Calculated properties

We ran r²SCAN on Ni substituting for Ir at the Σ3 (112)[1-10] symmetric tilt grain boundary in CsCl-type IrAl (substituting on the most compressed Ir site, one solute atom per 0.88 nm²) (remark: not checked against measurements) and found that its segregation energy E_seg (zero: solute substituting in bulk IrAl, negative: bound) is 0.03 eV.
We ran rev-vdW-DF2 on the band of the symmetric C-H stretch of CH3 bonded to S (one mode per cell) at the reacting site after the step OH* + MeSO3H → O3SMe* + H2O on hydroxylated m-HfO2(-111) (2.3 terminal OH and 2.3 μ-OH per nm²) (1.3 nm² cell) (remark: such values missed their lab check in r2SCAN+rVV10; the product may have lower forms) and found that its ν̃_harm is 2970 cm-1.
We ran r2SCAN+rVV10 on the etch step *AlCl + Cl2(g) → *AlCl-Cl + Cl (on 1 Al), where Cl is shared with Al (Cl2 splitting its Cl-Cl bond; once the site has reacted with 1 Cl2) on bare AlN(10-10) (0.93 nm² cell) (remark: the product is barely a minimum) and found that its equilibrium length of the product's new Al-Cl bond is 2.48 Å.
We ran LDA on r2SCAN+rVV10 geometries on a substrate-free ZrO2 film 6 cation layers thick, cut parallel to the (111) plane of the monoclinic P21/c crystal (bare, doped with 2 Y for Zr and 1 O vacancy per 49 Å² cell, dopants in the middle layers) (remark: not checked against measurements) and found that its energy to dissolve bixbyite Y2O3 in the host and precipitate monoclinic ZrO2 is 0.653 eV per Y and its unsigned change in vacuum-level step relative to the undoped film is 0.23 eV.
When the reaction RhCp(CO)2* → RhCp(CO)* + CO* on Rh(211) is calculated with RPBE//rev-vdW-DF2 (remark: a bond is so stretched that an adsorbate may be little more than its pieces; the path may not begin at the reactant's pose; it probably has a faster way to split), the energy barrier for the surface reaction from the adsorbed initial state is 0.13 eV.
When a Ga atom (neighbours O at 1.88, 1.91, 1.98 and 1.99 Å; H at 1.69 Å; nearest metal Ga at 2.89 Å; 1.69 Å from the defect) at an O vacancy with one H 4.3 Å away (charge -1; as H on metal; the missing O was bonded to 1 In and 2 Ga; the metals nearest to the vacant site are Ga at 1.6 Å, Ga at 1.7 Å, In at 1.8 Å, Ga at 2.7 Å and Ga at 4.2 Å) in amorphous In-Ga oxide (In:Ga = 1:1) is calculated with r²SCAN (remark: such values missed their lab check; a learned potential made the glass; metals trap two of the electrons, and in HSE06 such forms are almost never as stable as charge +1), the nuclear quadrupole coupling constant C_Q of ⁷¹Ga is 19.9 MHz and the EFG asymmetry parameter η is 0.84.
When Fe on Pd's site in free-standing monolayer PdSe2 (pentagonal) is calculated with HSE06 (remark: a hybrid suits the metal reservoir poorly; a lower bound, as the guest's own compounds aren't counted; not checked against measurements), the E^f(q = 0) at the Se-rich limit, Fe chemical potential set by bulk bcc Fe is -0.52 eV and the E^f(q = 0) at the Pd-rich limit, Fe chemical potential set by bulk bcc Fe is 0.78 eV.
When cubic ZnS:Al (F-43m) with Al_Zn on 3.12% of Zn sites, 8.0×10²⁰ cm⁻³ (periodic array of neutral dopants, at the undoped r2SCAN lattice, no spin-orbit coupling) is calculated with LAK on r2SCAN geometries (remark: the same calculation in HSE06 missed its lab check; the Fermi level is uncertain; the sampled k-points may miss some valleys), the E_F relative to the VB edge is 4.122 eV and the doping-induced increase in optical bandgap is 1.048 eV.
We ran harmonic transition-state theory on rev-vdW-DF2 on the reaction HCHO* → HCO* + H* on Mo(110) precovered with 2.3 acac per nm² (1.75 nm² cell, acac: acetylacetonate) (remark: this method missed its lab check on clean surfaces' barriers; the layer has a lower arrangement that the search missed) and found that its log10 of the rate constant of the forward reaction in s⁻¹ at 200 °C is 10.6, its log10 of the rate constant of the forward reaction in s⁻¹ at 300 °C is 11.1 and its log10 of the rate constant of the forward reaction in s⁻¹ at 400 °C is 11.4.
We ran HSE06 on an O vacancy near the interface of SiO2 on the polar faces of 4H-SiC (2.6 Å into the amorphous SiO2 from interface 2, the C face, (000-1), of 4H-SiC against SiO2, total charge 0, reaction: Si-Si + H2O → Si-OH + H-Si) (remark: one path at one site in one model; an end point may not be fully relaxed; the top is that of the reactants' approach, before the bond breaks; the reactants have a lower arrangement; the bond breaks after this top; not checked against measurements) and found that its activation energy of the forward reaction is 0.71 eV.
When the aqueous-phase hydrolysis of the Si-O linkage by water in the Si(OH)2F-OSi(OH)3 cluster representing SiO2 (2 further explicit waters, in pure water, associative path) is calculated with DLPNO-CCSD(T)/CBS//B3LYP-D4 plus ωB97M-V/SMD solvation (remark: this method missed its lab check), the ΔG of the product complex vs. separated reactants (25 °C) is 24.8 kJ/mol.
We ran DD-RSH-CAM on Ag incorporated on the Bi sublattice (Ag_{Bi}) in BiSbTe3 (P2/m) (an ordered alloy) (remark: a further charge may be stable; this method missed its lab check) and found that its most positive thermodynamically stable charge state is 0.00 e and its minimum stable charge state is -2 e.